Formula	Space group	Method	Remark	Largest atomic moment [μB]	Magnetisation [T]
chromium dihydride	R-3m, #166	HSE06+D3	the magnetic order is undecided	3.09	2.02